At the r2SCAN on HSE06 geometries level, Re on the Al site in alpha-Al2O3 in R-3c (charge +2, spin 1, about C1 symmetry, nucleus: Re with 6 O at 1.88 to 2.00 Å, part of the defect and with the most spin) (remark: transition-metal guests' couplings missed their lab check; the orbital term is left out, and may be large) shows an anisotropic ¹⁸⁷Re hyperfine constant b (A∥ = a + 2b) of 98.2 MHz.